Calculated properties

r2SCAN+U predicts that MoFe2O6 [Pm] has a volume of 14 Å³/atom.